Crystal & Case & Theory & Remark & Quadrupole coupling C_Q of ¹⁷O [MHz] \\
\hline
InGaZnO$_{4}$ in the amorphous phase & O atom (bonded to 2 In and 1 Ga at 1.87 to 2.22 Å), undefected host, quenched structure no. 8 & HSE06 on r2SCAN geometries & such values missed their lab check; a learned potential made the glass & 5.14 \\